Computed values

a-InGaZnO₄ cooled at a rate of 270 × 10¹² K/s, O atom (bonded to 1 In, 1 Ga and 2 Zn; 2.71 Å from the defect) at an O vacancy holding one H (charge +1; as H on metal; the missing O was bonded to 2 In and 2 Zn; nearest metals Zn at 1.7 Å, Zn at 2.0 Å, In at 2.1 Å, In at 3.0 Å and In at 3.5 Å)
functional: HSE06 on r2SCAN geometries
remark: such values missed their lab check; a learned potential made the glass
C_Q (e²qQ/h) of ¹⁷O: 2.63 MHz